1. C21H15ClO in Cc: r2SCAN+rVV10 energy above hull 194 meV/atom, cohesive energy 5.33 eV/atom, density 1.41 g/cm³
2. cubic MnNiRuSn in F-43m: r²SCAN elastic constant (C11) 234 GPa, elastic constant (C12) 149 GPa, elastic constant (C44) 103 GPa
3. monoclinic La₆Ge₂SiSe₃ in C2/m: r2SCAN+rVV10 bulk modulus 63 GPa
4. monoclinic IrPt₅Zn₆ in P2/m: r²SCAN plasma frequency 6.68 eV, rms Fermi velocity 9.91 ×10⁵ m/s, resistivity times mean free path 11.4 ×10⁻¹⁶ Ω m², lowest plasma frequency 5.96 eV, highest plasma frequency 7.75 eV, resistivity times mean free path along best axis 8.65 ×10⁻¹⁶ Ω m²